| compound | symmetry | method | L* (CIELAB colour) | color coordinate a* | CIELAB b* (+ yellow, − blue) | chroma (C*ab) |
|---|---|---|---|---|---|---|
| Co₂₁B₆Sb₂ | No. 225 | r2SCAN | 79 | 0.00 | 3 | 3 |
| YAg₃Pd₄O₁₂ | No. 204 | r2SCAN | 72 | -5 | 5 | 7 |
| Pd₈Ga₂As | No. 12 | r2SCAN | 78 | 1 | 4 | 4 |
| Zr₂VMn₃ | No. 166 | r2SCAN | 78 | 0.00 | -1 | 2 |
| TaV5Mo2 | I4/mmm | r2SCAN | 80 | -1 | 3 | 3 |
| ZrPdAuAl | No. 186 | r2SCAN | 74 | -3 | -5 | 6 |
| Ca₄AgCd₃ | No. 166 | r2SCAN | 71 | 3 | -7 | 7 |
| RhAl2 | Fd-3m | r2SCAN | 79 | 0.00 | 2 | 2 |
| Sc₅TiP₆ | No. 12 | r2SCAN | 71 | -1 | 1 | 2 |
| rock-salt samarium bismuthide | - | r²SCAN+rVV10 | 70 | 0.00 | -1 | 1 |
| LaYCu | I4mm | r2SCAN | 80 | 2 | 3 | 3 |
| Sc4ZrRh5 | P4/mmm | r2SCAN | 72 | 7 | 16 | 17 |